First-principles data

monoclinic-phase HfO2 (-111), bare prior to replacing O with 2 F (3.1 per square nanometre), recoil ejection of HfF from the surface, single trajectory, E_recoil = 16.55 eV, HfF with its bridging ligands kicked collectively along the outward normal, 4 Hf–O + 2 Hf–F + 1 F–Hf bonds to the surface, Hf depth 1.78 Å below the top atom, cell area 1.31 nm², 0 K, leaving fragment = kicked atoms + ligands still attached − any lost
functional: r2SCAN molecular dynamics
remark: may be off, as the trajectory didn't conserve energy well
magnetic moment within the departing fragment's atomic spheres (at 14.38 fs): 0.00 μB
magnetic moment within the departing fragment's atomic spheres (at 26.82 fs): 0.00 μB
magnetic moment within the departing fragment's atomic spheres (at 43.66 fs): 0.00 μB
magnetic moment within the departing fragment's atomic spheres (at 63.08 fs): 0.00 μB
magnetic moment within the departing fragment's atomic spheres (at 88.12 fs): 0.00 μB
magnetic moment within the departing fragment's atomic spheres (at 116.91 fs): 0.00 μB